Calculated properties

ScMnCl5 (space group C2/c, no. 15) was studied in r2SCAN+U+rVV10, where its quadrupole coupling size (Sc) equals 7.19 MHz and its highest NQR line (Sc) equals 1.47 MHz. C5H13NO (space group P212121, no. 19) was studied in r2SCAN+SOC, where its r2SCAN gap with the coupling equals 5.93 eV. Rb2Pu3O14Se2 (space group P-1, no. 2) was studied in r2SCAN+U, where its volume equals 17.9 Å³/atom. MgRuSb (space group Pnma) was studied in DFT-r2SCAN, where its plasma frequency equals 2.99 eV, its rms Fermi velocity equals 3.61 ×10⁵ m/s, its resistivity times mean free path equals 21.5 ×10⁻¹⁶ Ω m², its lowest plasma frequency equals 2.28 eV, its highest plasma frequency equals 4.03 eV and its resistivity times mean free path along best axis equals 12.2 ×10⁻¹⁶ Ω m². V2CrNi (space group P4/mmm) was studied in DFT-r2SCAN, where its colour CIELAB (L*) equals 78, its colour CIELAB (a*) equals 2, its colour CIELAB (b*) equals -5 and its colour CIELAB (C*) equals 6. Within DFT-r2SCAN, In5AgSc6 (space group Cmmm, no. 65) is found to have an electrons per atom (filled shells, Sc 3d) of 1.9, a band centre from the Fermi level (filled shells, Sc 3d) of -1.42 eV, an electrons per atom (filled shells, Ag 4d) of 9.7, a band centre from the Fermi level (filled shells, Ag 4d) of -5.02 eV, an electrons per atom (filled shells, In 5s) of 1.2 and a band centre from the Fermi level (filled shells, In 5s) of -5.90 eV. Within DFT-r2SCAN, ZnIr3V2 (space group P4/mmm, no. 123) is found to have a states at Fermi level with spin-orbit coupling of 0.54 per eV per atom and a cohesive energy with spin-orbit coupling of 5.49 eV/atom. Within DFT-r2SCAN, Ga3Zn4CuBa2 (space group P-4m2, no. 115) is found to have an interband ε2 (0.5 eV) of 72, an interband ε2 (0.75 eV) of 43, an interband ε2 (1 eV) of 34, an interband ε2 (1.25 eV) of 25, an interband ε2 (1.5 eV) of 21 and an interband ε2 (2 eV) of 18. Co4AgSe8 (space group F-43m, no. 216) was studied in DFT-r2SCAN, where its interband ε2 (3 eV) equals 8.7 and its interband ε2 (5 eV) equals 4.7. Ta3Ir5 (space group Cmmm) was studied in DFT-r2SCAN, where its resistivity times mean free path along worst axis equals 17.0 ×10⁻¹⁶ Ω m². Within r2SCAN+SOC, SnF4 (space group I41/amd, no. 141) is found to have a r2SCAN gap with the coupling of 4.39 eV. YSeF (space group P4/nmm) was studied in DFT-r2SCAN, where its elastic constant (C11) equals 168 GPa, its elastic constant (C12) equals 72.1 GPa, its elastic constant (C13) equals 70.6 GPa, its elastic constant (C33) equals 136 GPa, its elastic constant (C44) equals 53.3 GPa and its elastic constant (C66) equals 74.5 GPa. Within r2SCAN+rVV10, Pb2TlNaCl6 (space group R3, no. 146) is found to have a mean Bader basin volume (Na) of 9.8 Å³, a mean Bader basin volume (Tl) of 33.2 Å³, a mean Bader basin volume (Pb) of 24.9 Å³ and a mean Bader basin volume (Cl) of 34.7 Å³. Within DFT-r2SCAN, Ag4Au4Sn (space group I4/mmm) is found to have a states at Fermi level with spin-orbit coupling of 0.29 per eV per atom. Within r2SCAN+SOC, Fr2ZnFeC6N6 (space group Fm-3m, no. 225) is found to have a valence spin splitting of 0.00 meV, a valence spin splitting coefficient α of 0.00 eV Å, a conduction spin splitting of 0.00 meV and a conduction spin splitting coefficient α of 0.00 eV Å. Within DFT-HSE06, ordered VTe0.5Se1.5 (space group Pm, no. 6) is found to have a calculated band gap of 0.00 eV. Within DFT-r2SCAN, IrFeSc (space group Imma, no. 74) is found to have a colour CIELAB (L*) of 80, a colour CIELAB (a*) of 0.00, a colour CIELAB (b*) of 1 and a colour CIELAB (C*) of 1. Within DFT-r2SCAN, Fe5Sc2GeB2 (space group P4/mbm, no. 127) is found to have a calculated band gap of 0.00 eV. Within DFT-HSE06, C14H20FNOS (space group P21, no. 4) is found to have a calculated band gap of 4.81 eV. Within DFT-r2SCAN, AlCu3Sc2 (space group P63/mmc, no. 194) is found to have a states at the Fermi level per eV per atom of its element (Sc 3d) of 0.96, a states at the Fermi level per eV per atom of its element (Cu 3d) of 0.11 and a states at the Fermi level per eV per atom of its element (Al 3p) of 0.46. MnMgTe4 (space group P21/c, no. 14) was studied in r2SCAN+rVV10, where its energy above hull equals 6 meV/atom, its cohesive energy equals 3.11 eV/atom, its density equals 5.76 g/cm³ and its formation energy with spin-orbit coupling equals -0.550 eV/atom. La2Pd2Ag3 (space group C2/m) was studied in DFT-r2SCAN, where its elastic constant (C11) equals 122 GPa, its elastic constant (C12) equals 66.2 GPa, its elastic constant (C13) equals 63.8 GPa, its elastic constant (C22) equals 104 GPa, its elastic constant (C23) equals 75.9 GPa and its elastic constant (C33) equals 99.6 GPa. Within r2SCAN+rVV10, Mg4KAs3 (space group R-3m, no. 166) is found to have an energy above hull of 19 meV/atom, a cohesive energy of 2.96 eV/atom and a density of 3.02 g/cm³. Within r2SCAN+U, UCaRbI6 (space group P-31c, no. 163) is found to have a band centre from the valence band top (filled shells, I 5p) of -2.39 eV.